Computed values

With MS-B86bl, we obtain for Zr4NiPt3Ge4 (zirconium nickel platinum germanide) (space group Pm, No. 6) a DOS within ~0.4 eV of EF of 0.318 states/eV per atom. With hybrid DFT (HSE06), we obtain for CsPbInBr5Cl (space group P1) (at 3 GPa) a theoretical band-gap energy of 3.42 eV. With PET-MAD-S 1.6 (machine-learned potential), we obtain for intermetallic TiPd2Cu4 (space group C2/m, No. 12) a frequency of the lowest Γ-point optical mode (negative values denote imaginary frequencies) of 106.3 1/cm. With hybrid DFT (HSE06), we obtain for intermetallic TaNb6 (space group I4/mmm, No. 139) a volume per atom of 17.8 A^3/atom. With MACE-MPA-0 (machine-learned potential), we obtain for Mn4OsGe (manganese osmium germanide) (space group Cmmm, No. 65) (remark: without LO-TO splitting) a highest Γ-point phonon frequency of 225 1/cm. Calculations on intermetallic Ta3CuAu2Zn6 (space group Cmmm, No. 65) with optB86b-vdW yield a theoretical band-gap energy of 0.00 eV. With rev-vdW-DF2, we obtain for rhombohedral graphite (C) (space group R-3m) (+1.2% uniaxial strain along [1-100]) an a-axis lattice constant of 2.487 Å, a c-axis lattice parameter of 9.983 Å, a ρ of 2.255 g/cm3, an average nearest-neighbor distance of 1.427 Å, a shortest C–X distance (X in the first shell) of 1.427 Å and a longest C bond length in the first coordination shell of 1.438 Å. In the lab, unstrained C (graphite β, rhombohedral, R-3m) shows a = 2.461, c = 10.061 Å (hexagonal axes). In the lab, unstrained C (lonsdaleite, P63/mmc) shows a density of 3.51 g/cm³. With PET-OMat-S (machine-learned potential), we obtain for intermetallic FePt2Ga (space group I4/mmm, No. 139) (+2% uniaxial strain along [001], other dimensions held) an E(ε) − E(0) of 4.270 meV/atom and a uniaxial stress (tension positive) of 4.766 GPa.